Task: estimate the RPBE result for As replacing Si at the coincidence heterointerface of the tetragonal polymorph of MoSi₂, (110) face, and the N-terminated (111) face of TiN (1 solute per 0.71 nm², 4:9 surface unit cell match, twist angle 0.1°, TiN strain 0.9% and 0.6%) (remark: not checked against measurements; an idealized interface, with no sites tried inside the TiN).
Answer: segregation energy at the most stable site, relative to a substitutional site in bulk MoSi₂ (negative = favorable segregation) -0.91 eV

Task: estimate the DFT-r2SCAN result for Mn substituting for Si at the coincidence interface of tetragonal MoSi₂(110) with O-terminated α-quartz SiO₂(0001) (substituting on the most open Si site, one solute atom per 1.59 nm², matched at 9:7 surface cells, rotated by 19°, SiO₂ strained by 4.4% and 4%) (remark: not checked against measurements; an idealized interface, with no sites tried inside the SiO2; the partner has distorted).
Answer: solute segregation energy, referenced to a substitutional site in bulk MoSi₂ (negative values favour segregation) -0.37 eV

Q: What does RPBE give for substitutional Mn on Mo sites at the (103)[010] symmetric tilt grain boundary of C11b-MoSi₂ (solute concentration at the boundary of 1 atom/0.99 nm²) (remark: not checked against measurements)?
A: The segregation energy at the most stable site, relative to a substitutional site in bulk MoSi₂ (negative = favorable segregation) is -0.21 eV.